DFT results

Ti2PdS6 (P-1) | SevenNet-0+D3(BJ) (machine-learned potential) | ΔH_f -1.05 eV per atom
C6H8N2O2 (P21/c), +2.4% biaxial strain in the (001) plane | rVV10 | computed smallest valence-to-conduction band gap at the same k-point 2.146 eV
trimanganese silicide (Pm-3n), at 6 GPa | DFT-HSE06 (remark: doubtful: the cell isn't fully relaxed) | average DOS within approximately ±0.2 eV of the Fermi level 0.443 states/eV per atom | spin polarisation of the electronic states near the Fermi level -17.57 % | max. atomic spin moment m_s 3.418 μB; vs experiment: Mn3Si (D0_3, Fm-3m) at ambient pressure: ordered moment = 0.19 μB (for Mn, 4.2 K, B/D sites)
ZnSc4As4S (R3m), -0.5% uniaxial strain along [11-20] | DFT-r2SCAN | atomic volume 26.7 Å³/atom